Within r2SCAN meta-GGA, La8Rh5Ir (space group I-4) is found to have a modulus of rigidity (G) of 18.0 GPa, a modulus of elasticity in tension of 49.3 GPa, a Poisson ratio of 0.37, a density ρ of 8.30 g/cm3, a modulus of hydrostatic compression of 62.5 GPa and a universal anisotropy index A^U of 0.46. SrCoSn2 (space group Cmcm) was studied in r2SCAN meta-GGA, where its Drude plasma frequency equals 2.98 eV, its RMS Fermi velocity equals 4.32 ×10⁵ m/s, its ρ0λ product equals 25.9 ×10⁻¹⁶ Ω m², its smallest principal plasma frequency equals 1.66 eV, its maximum plasma energy ħω_p equals 3.89 eV and its ρλ along the most favorable axis equals 15.2 ×10⁻¹⁶ Ω m². BaSr7Mo8O24 (space group P2) was studied in r2SCAN+U, where its 5p-projected electron count per Ba site in the occupied bands equals 5.9, its band center ε_5p − E_VBM of occupied Ba states equals -12.27 eV, its 4d-projected electron count per Mo site in the occupied bands equals 3.8, its band center ε_4d − E_VBM of occupied Mo states equals -4.31 eV, its 2p-projected electron count per O site in the occupied bands equals 5.1 and its band center ε_2p − E_VBM of occupied O states equals -4.22 eV. Ca4P2Se (space group Fd-3m) was studied in r2SCAN+rVV10 shifted to the HSE06 gap, where its α at 589 nm (direct transitions only) equals 0.039 per μm and its theoretical maximum power conversion efficiency of a 0.5 μm thick solar cell from direct absorption equals 5.4 %. Li8SrCd4 (space group I4/mmm) was studied in r2SCAN meta-GGA, where its width of the energy range where the principal components of Re ε differ in sign equals 0.00 eV and its mean imaginary dielectric constant ε₂ due to interband transitions at wavelengths of 800 to 2500 nm equals 24. Within HSE06 hybrid DFT, BaYbCu2P2 (space group P-3m1) is found to have a calculated Eg of 0.0 eV. Within r2SCAN+rVV10, Cs2Pr2ZrSe6 (space group C2/m) is found to have a mean atomic volume of 35 Å3/atom. Within r2SCAN meta-GGA, Nb2PdIn (space group Pmma) is found to have a mean Bader basin volume V_Bader of Nb of 16.9 Å3, a mean Bader basin volume V_Bader of Pd of 19.4 Å3 and a mean Bader basin volume V_Bader of In of 17.9 Å3. Within r2SCAN meta-GGA, ζ-Cu10Sb3 is found to have a heat of formation of 0.1 eV atom⁻¹. Within HSE06 hybrid DFT, Nb2Co2GaBi (space group I-42d) is found to have a calculated direct band gap of 1.31 eV, a calculated E_gap with SO coupling of 1.25 eV and a calculated direct band gap with SOC of 1.25 eV. Within r2SCAN meta-GGA, Sc2Ni9Sn (space group P4/mmm) is found to have an abs. cross section per particle volume (small sphere in water, 400–700 nm) of 14 μm²/μm³ and an abs. cross section per particle volume (small sphere in water, 700–1350 nm) of 3.3 μm²/μm³. CuPdS2 (space group Pmna) was studied in r2SCAN meta-GGA, where its ε2 at 0.5 eV excluding the intraband (Drude) term equals 8.8, its ε2 at 0.75 eV excluding the intraband (Drude) term equals 7.0, its ε2 at 1 eV excluding the intraband (Drude) term equals 4.6, its ε2 at 1.25 eV excluding the intraband (Drude) term equals 6.5, its ε2 at 1.5 eV excluding the intraband (Drude) term equals 14 and its ε2 at 2 eV excluding the intraband (Drude) term equals 11. Within r2SCAN meta-GGA, ZrF4 (space group C2/c) is found to have a slope of Eg versus pressure of 21.7 meV/GPa, a calculated band gap volume deformation potential of -2.96 eV, a calculated direct band gap deformation potential ∂Eg,dir/∂ln V of -2.95 eV and a modulus of hydrostatic compression of 137 GPa. Within r2SCAN meta-GGA, Ni2IrZn8 (space group C2/m) is found to have a DOS at EF of 0.27 per eV per atom. Within r2SCAN+U+rVV10 shifted to the HSE06 gap, CsLaMnCl6 (space group P312) is found to have a no(589 nm) of 1.67 and a nc(589 nm) of 1.64. Within r2SCAN shifted to the HSE06 gap, CsCaScF6 (space group Imma) is found to have a refractive index in the long-wavelength limit of 1.43, a high-frequency relative permittivity of 2.05, a real part of the complex refractive index at 589 nm of 1.44, a zero-frequency electronic birefringence Δn(0) of 0.011, a double refraction for 589 nm light of 0.012 and a V-number of 82.